## amorphous Al2O3 with 7.2 OH/nm², reaction GeCl4 → GeCl3* + Cl*, in-plane cell area 1.11 nm²
ωB97M-V//r2SCAN+rVV10 results
remark: not checked against measurements; a product has no bond to the surface, and might desorb; one patch of a glass that a learned potential made; the slab has a lower form
energy of the adsorbed products relative to the separated reactants: -1.09 eV

## decomposition of surface-bound CH3NC(CH3)NC to surface-bound CH2NC(CH3)NC and hydrogen adatom on Rh(111)
r2SCAN+rVV10//rev-vdW-DF2 results
remark: not checked against measurements; the slab's lower magnetic state isn't used
ΔrE for separately adsorbed species: -0.28 eV

## SiFI2* dissociation to SiFI* + I* on Si-terminated IrSi(011) (cell axes ordered b < a < c)
optB88-vdW//rev-vdW-DF2 results
remark: not checked against measurements
ΔrE for separately adsorbed species: -0.66 eV

## bare Ru(0001) surface, reaction [C4H7O]* + Ru(chd)(CO)3 → [C4H7O]Ru(chd)(CO)2* + CO (Ru(chd)(CO)3 = tricarbonyl(1,3-cyclohexadiene)ruthenium) at a full inhibitor layer of butanal (bound by butanal → C4H7O* + ½ H2; 3.8 per nm²), less one molecule per cell,, in-plane cell area 1.57 nm²
r2SCAN+rVV10 results
remark: not checked against measurements; a spectator ligand has slipped on or left its metal
energy of the adsorbed products relative to the separated reactants: -1.21 eV
reaction energy including product desorption, relative to the separated reactants: -1.00 eV

## AlH(CH3)F* dissociation to AlHF* + CH3* on RuAl(100)-Al
r2SCAN+rVV10//rev-vdW-DF2 results
remark: this method puts whole depositions too far uphill
ΔrE for separately adsorbed species: 0.98 eV

## NH3* dissociation into NH2* + H* on the Ir(111) surface at an acac coverage of 1.9 nm⁻², 1.61 nm² cell, acac: acetylacetonate
optB88-vdW//rev-vdW-DF2 results
remark: not checked against measurements
ΔrE for separately adsorbed species: 0.60 eV

## amorphous SiBCN with 8% H (modelled as Si28B24N54C8H10), reaction B-N + NH3 → B-NH2 + H-N of one molecule with one B-N bond, at one 1.48 Å bond picked for a low transition state, with the attacked B bonded to 2 N and 1 C, and the leaving N to 2 B and 1 Si at angles of 102° and 112° to the bond
PBE0-D3(BJ) on r2SCAN+rVV10 geometries results
remark: the same calculation in r2SCAN+rVV10 missed its lab check on reaction energies; the glass is a bond-switching model; other bonds change too; this glass's gap and easiest reactions may be those of defects; the molecule falls apart with next to no barrier
reaction energy ΔE referenced to the isolated molecule and the bare glass, negative if favorable: -1.37 eV

## decomposition of surface-bound CH3OH to surface-bound CH3O and hydrogen adatom on Co(0001)
r2SCAN+rVV10//rev-vdW-DF2 results
remark: not checked against measurements
ΔrE for separately adsorbed species: -1.05 eV

## amorphous HfO2 with 6.7 OH/nm², reaction O-H* + Hf(NMe2)4 → O-Hf(NMe2)3* + HNMe2 (Hf(NMe2)4 = tetrakis(dimethylamido)hafnium) at a full inhibitor layer of benzenethiol (bound by PhSH + OH* → C6H5S* + H2O; 4.2 per nm²), less one molecule per cell,, in-plane cell area 1.19 nm²
optB88-vdW//r2SCAN+rVV10 results
remark: not checked against measurements; a surface atom is drawn up, over an unknown barrier; one patch of a glass that a learned potential made; the separated products may be too high
reaction energy including product desorption, relative to the separated reactants: -0.08 eV

## W(110) with 0.9 Cl per nm² on its terrace, etch step *WCl5 + *Cl → WCl6(g) (the W is an adatom, and takes Cl from the terrace), 1.13 nm² cell
RPBE//r2SCAN+rVV10 results
remark: not checked against measurements; the initial surface has a lower form
ΔE_rxn including desorption of the products: 4.38 eV
E_rxn to the adsorbed product (lowest-energy configuration found): 2.86 eV

## bare Cu(111) surface, reaction [C5H7O2]* + Hf(NEtMe)4 → NEtMe* + [C5H7O2]Hf(NEtMe)3* (Hf(NEtMe)4 = tetrakis(ethylmethylamido)hafnium) at a full inhibitor layer of acetylacetone (enol) (bound by Hacac → C5H7O2* + ½ H2; 2.7 per nm²), in-plane cell area 1.48 nm²
r2SCAN+rVV10 results
remark: not checked against measurements
energy of the adsorbed products relative to the separated reactants: -0.59 eV

## clean (100) surface of TiN, reaction MoCp2H2 → MoH2(C5H5)* + C5H5* (MoCp2H2 = bis(cyclopentadienyl)dihydridomolybdenum), in-plane cell area 1.16 nm²
rev-vdW-DF2//r2SCAN+rVV10 results
remark: not checked against measurements
energy of the adsorbed products relative to the separated reactants: -1.91 eV

## *W(OH)F4 → *WOF4 + *H on t-WSi2(112) (tetragonal phase, Si-terminated)
r2SCAN+rVV10//rev-vdW-DF2 results
remark: this method puts whole depositions too far uphill
ΔrE for separately adsorbed species: 0.53 eV

## β-Si3N4(0001) with 6.0 OH and 6.0 NH per nm², reaction O-H* + HfCp2Cl2 → O-Hf(C5H5)2Cl* + HCl (HfCp2Cl2 = dichlorobis(cyclopentadienyl)hafnium), 1.50 nm² cell
optB88-vdW//r2SCAN+rVV10 results
remark: not checked against measurements; the slab has a lower form
energy of the adsorbed products relative to the separated reactants: -0.44 eV
reaction energy including product desorption, relative to the separated reactants: -0.05 eV
ΔE, separated reactants → separated products, annealed surface: -0.46 eV
ΔE_des (gaseous product): 0.39 eV

## amorphous SiO2 with 4.1 OH per nm², reaction O-H* + Ru(EtCp)(dmpd) → O-Ru(EtCp)* + Hdmpd (Ru(EtCp)(dmpd) = (2,4-dimethylpentadienyl)(ethylcyclopentadienyl)ruthenium) at a full inhibitor layer of butylphosphonic acid (bound by BuPO3H2 + OH* → PC4H10O3* + H2O; 3.4 per nm²), less one molecule per cell,, 1.45 nm² cell
rev-vdW-DF2//r2SCAN+rVV10 results
remark: not checked against measurements; one patch of a glass that a learned potential made; the slab has a lower form
energy of the adsorbed products relative to the separated reactants: 0.86 eV
reaction energy including product desorption, relative to the separated reactants: 1.02 eV

## TaF4* → TaF3* + F* on the N-terminated ε-TaN(10-11) surface
optB88-vdW//rev-vdW-DF2 results
remark: this method puts whole depositions too far uphill
ΔrE for separately adsorbed species: -0.56 eV

## surface reaction RhH(PF3)3_ads → Rh(PF3)3_ads + H_ads on RhAl(110), Al/Rh termination
r2SCAN+rVV10//rev-vdW-DF2 results
remark: this method puts whole depositions too far uphill
ΔrE for separately adsorbed species: -0.22 eV

## otherwise clean Si(001)-2×1, with one P atom as the first atom's partner in its dimer, reaction H* + H* → H2(g) (recombinative desorption) at neighbouring atoms of two dimers in one row (Si-H and Si-H), 2.36 nm² cell
rev-vdW-DF2//r2SCAN+rVV10 results
remark: not checked against measurements; a bare dimer is flat rather than buckled in some state
overall reaction energy, products separated: 1.85 eV
reaction energy to the adsorbed products, before desorption: 1.81 eV
desorption energy of the volatile product: 0.05 eV

## otherwise H-saturated Si(001)(2×1) containing rebonded SB steps, reaction SiCl2(g) → SiCl2* (addition to dangling bonds; the Si atom bridges the two sites) at the two atoms of the upper terrace's last dimer (bare Si and bare Si), in-plane supercell area 4.73 nm²
HSE06-D3(BJ)//r2SCAN+rVV10 with a CCSD(T) cluster correction results
remark: not checked against measurements
overall reaction energy, from the separated reactants to the product: -2.56 eV

## AlF2* → AlF* + F* on the Al-terminated Al3Ti(110) surface
optB88-vdW//rev-vdW-DF2 results
remark: this method puts whole depositions too far uphill
ΔrE for separately adsorbed species: 0.55 eV

## Ta(CO)3* dissociation to Ta(CO)2* + CO* on TaSi2(10-12)-Si
RPBE//rev-vdW-DF2 results
remark: this method puts whole depositions too far uphill
ΔrE for separately adsorbed species: 0.01 eV

## elementary step *MoO2Cl2 + *Si(CH3)3 → *MoO2Cl + *SiCl(CH3)3 on the Mo(110) surface
optB88-vdW//rev-vdW-DF2 results
remark: this method puts whole depositions too far uphill
ΔrE for separately adsorbed species: 1.05 eV

## amorphous TiO2 with 4.1 OH per nm², reaction [C4H9S]* + Ru(tmm)(CO)3 → [C4H9S]Ru(tmm)(CO)2* + CO (Ru(tmm)(CO)3 = tricarbonyl(trimethylenemethane)ruthenium) at a full inhibitor layer of butanethiol (bound by BuSH + OH* → C4H9S* + H2O; 2.7 per nm²), less one molecule per cell,, 1.46 nm² cell
ωB97M-V//r2SCAN+rVV10 results
remark: not checked against measurements; one patch of a glass that a learned potential made
energy of the adsorbed products relative to the separated reactants: -0.26 eV
reaction energy including product desorption, relative to the separated reactants: -0.06 eV

## reaction C2* → 2 C* on Si-terminated hexagonal MoSi2(10-11)
rev-vdW-DF2 results
remark: not checked against measurements
ΔrE for separately adsorbed species: -0.60 eV